Computed values

An O atom (bonded to 3 Ga; 3.51 Å from the defect) at interstitial H (charge +1; as a hydroxyl; nearest metals Ga at 2.5 Å, In at 2.7 Å, Ga at 2.8 Å, In at 3.1 Å and Ga at 3.2 Å) in amorphous multicomponent oxide with In, Ga and Zn cations in a mole ratio of 1:4:1 was studied in DFT (r2SCAN) (remark: such values missed their lab check; a learned potential made the glass), where its ¹⁷O quadrupolar coupling constant C_Q equals 6.55 MHz and its η (EFG) equals 0.10. Within LAK on r2SCAN geometries, an O atom (bonded to 3 In and 1 Zn; 3.27 Å from the defect) at an O vacancy (charge 0; the missing O was bonded to 1 In and 3 Zn; nearest metals In at 1.5 Å, Zn at 1.7 Å, Zn at 2.4 Å, Zn at 2.4 Å and In at 3.4 Å) in a-In-Zn-O (cation ratio In:Zn = 1:1) (remark: such values missed their lab check; a learned potential made the glass) is found to have a ¹⁷O quadrupolar coupling constant C_Q of 1.86 MHz. An O atom (bonded to 1 In and 3 Zn; 3.83 Å from the defect) at an O vacancy (charge +2; the missing O was bonded to 1 In and 3 Zn; nearest metals Zn at 2.0 Å, Zn at 2.0 Å, Zn at 2.3 Å, In at 2.4 Å and In at 3.3 Å) in amorphous multicomponent oxide with In, Ga and Zn cations in a mole ratio of 1:1:2 was studied in LAK on r2SCAN geometries (remark: such values missed their lab check; a learned potential made the glass; includes a lasting rearrangement of the glass), where its ¹⁷O quadrupolar coupling constant C_Q equals 2.04 MHz. An O atom (neighbours Ga at 1.93 Å (which has 5 O), In at 2.16 Å (4 O), In at 2.17 Å (3 O), In at 2.36 Å (6 O); 2.34 Å from the defect) at an O vacancy holding one H (charge -1; as H on metal; the missing O was bonded to 3 In; nearest metals In at 2.1 Å, In at 2.2 Å, In at 2.3 Å, In at 2.6 Å and In at 3.6 Å) in amorphous In-Ga-Zn oxide (In:Ga:Zn = 10:1:1) was studied in DFT (r2SCAN) (remark: such values missed their lab check; a learned potential made the glass; it may ionize in a larger cell; metals trap two of the electrons, and in HSE06 such forms are almost never as stable as charge +1), where its ¹⁷O quadrupolar coupling constant C_Q equals -0.68 MHz and its η (EFG) equals 0.46. Within HSE06 on r2SCAN geometries, an O atom (bonded to 1 Ga and 3 Zn at 1.83 to 2.19 Å) in amorphous multicomponent oxide with In, Ga and Zn cations in a mole ratio of 4:1:1 (quenched structure 1, no defects) (remark: such values missed their lab check; a learned potential made the glass) is found to have a ¹⁷O quadrupolar coupling constant C_Q of -1.48 MHz. An O atom (bonded to 2 Ga and 2 Zn; 3.39 Å from the defect) at an O vacancy holding one H (charge +1; as H on metal; the missing O was bonded to 2 In and 1 Ga; nearest metals Ga at 1.8 Å, In at 2.0 Å, In at 2.4 Å, Zn at 3.2 Å and Zn at 3.3 Å) in amorphous InGaZnO4 (cooled at 3 K/ps) was studied in HSE06 on r2SCAN geometries (remark: such values missed their lab check; a learned potential made the glass), where its ¹⁷O quadrupolar coupling constant C_Q equals 3.34 MHz. An O atom (bonded to 3 Zn; 2.51 Å from the defect) at an O vacancy holding one H (charge -1; as H on metal; the missing O was bonded to 1 Ga and 3 Zn; nearest metals Ga at 1.5 Å, Zn at 1.7 Å, Zn at 1.8 Å, Zn at 2.0 Å and Ga at 3.3 Å) in amorphous Ga-Zn oxide (Ga:Zn = 1:1) was studied in DFT (r2SCAN) (remark: such values missed their lab check; a learned potential made the glass; metals trap two of the electrons, and in HSE06 such forms are almost never as stable as charge +1), where its ¹⁷O quadrupolar coupling constant C_Q equals 4.12 MHz and its η (EFG) equals 0.57. Within DFT (r2SCAN), an O atom (bonded to 1 Ga and 3 Zn; 2.81 Å from the defect) at an O vacancy holding one H (charge +1; as H on metal; the missing O was bonded to 1 Ga and 3 Zn; nearest metals Zn at 1.5 Å, Zn at 2.1 Å, Zn at 2.1 Å, Ga at 2.4 Å and Zn at 3.4 Å) in a-Ga-Zn-O (cation ratio Ga:Zn = 1:5) (remark: such values missed their lab check; a learned potential made the glass) is found to have a ¹⁷O quadrupolar coupling constant C_Q of -3.56 MHz and a η (EFG) of 0.75. An O atom (bonded to 1 In and 2 Ga; 2.86 Å from the defect) at an O vacancy holding two H (charge +2; as one H on metal and a hydroxyl; the missing O was bonded to 2 In, 1 Ga and 1 Zn; nearest metals In at 2.0 Å, In at 2.2 Å, Ga at 2.2 Å, Zn at 2.9 Å and Ga at 3.4 Å) in amorphous multicomponent oxide with In, Ga and Zn cations in a mole ratio of 3:1:2 was studied in DFT (r2SCAN) (remark: such values missed their lab check; a learned potential made the glass), where its ¹⁷O quadrupolar coupling constant C_Q equals 4.72 MHz and its η (EFG) equals 0.18. Within HSE06 on r2SCAN geometries, an O atom (bonded to 3 In; 3.38 Å from the defect) at an O vacancy (charge 0; the missing O was bonded to 2 In, 1 Ga and 1 Zn; nearest metals In at 1.6 Å, In at 2.0 Å, Zn at 2.5 Å, Ga at 2.8 Å and Zn at 3.6 Å) in amorphous multicomponent oxide with In, Ga and Zn cations in a mole ratio of 5:1:3 (remark: such values missed their lab check; a learned potential made the glass) is found to have a ¹⁷O quadrupolar coupling constant C_Q of 6.18 MHz. An O atom (bonded to 3 Ga; 3.54 Å from the defect) at an O vacancy (charge +2; the missing O was bonded to 3 Ga; nearest metals Ga at 2.0 Å, Ga at 2.1 Å, Ga at 2.7 Å, Ga at 3.0 Å and Ga at 3.0 Å) in Ga2O3 with an amorphous structure was studied in LAK on r2SCAN geometries (remark: such values missed their lab check; a learned potential made the glass), where its ¹⁷O quadrupolar coupling constant C_Q equals 5.54 MHz. Within HSE06 on r2SCAN geometries, an O atom (bonded to 1 In and 2 Ga; 3.03 Å from the defect) at interstitial H (charge -1; as H on metal; nearest metals Ga at 1.6 Å, Ga at 2.1 Å, Zn at 2.9 Å, Ga at 3.2 Å and Ga at 3.2 Å) in amorphous multicomponent oxide with In, Ga and Zn cations in a mole ratio of 2:1:2 (remark: such values missed their lab check; a learned potential made the glass; usually not the lowest form at this charge; the sign means little, as η is near 1) is found to have a ¹⁷O quadrupolar coupling constant C_Q of 5.08 MHz. Within r2SCAN with semicore states, an O atom (bonded to 2 In and 2 Zn at 1.97 to 2.20 Å) (the lower in coupling of 2 such) in a-In-Zn-O (cation ratio In:Zn = 1:2) (quenched structure 1, no defects) (remark: such values missed their lab check; a learned potential made the glass) is found to have a ¹⁷O quadrupolar coupling constant C_Q of 1.27 MHz. Within DFT (r2SCAN), an O atom (bonded to 3 Ga; 3.21 Å from the defect) at interstitial H (charge -1; as a hydroxyl; nearest metals Ga at 2.4 Å, In at 2.6 Å, In at 2.6 Å, Ga at 2.8 Å and In at 2.9 Å) in a-In-Ga-O (cation ratio In:Ga = 2:1) (remark: such values missed their lab check; a learned potential made the glass; metals trap two of the electrons, and in HSE06 such forms are almost never as stable as charge +1) is found to have a ¹⁷O quadrupolar coupling constant C_Q of 6.15 MHz and a η (EFG) of 0.75. Within r2SCAN with semicore states, an O atom (bonded to 1 Ga and 3 Zn at 1.87 to 2.08 Å) in amorphous multicomponent oxide with In, Ga and Zn cations in a mole ratio of 1:3:2 (quenched structure 3, no defects) (remark: such values missed their lab check; a learned potential made the glass) is found to have a ¹⁷O quadrupolar coupling constant C_Q of 2.69 MHz. Within HSE06 on r2SCAN geometries, an O atom (bonded to 1 In and 2 Ga; to 2 In and 2 Ga without the defect; 2.54 Å from the defect) at an O vacancy (charge +2; the missing O was bonded to 1 In and 3 Ga; nearest metals In at 2.0 Å, Ga at 2.3 Å, Ga at 2.5 Å, Ga at 2.6 Å and Ga at 2.9 Å) in a-In-Ga-O (cation ratio In:Ga = 1:1) (remark: such values missed their lab check; a learned potential made the glass) is found to have a ¹⁷O quadrupolar coupling constant C_Q of -3.98 MHz.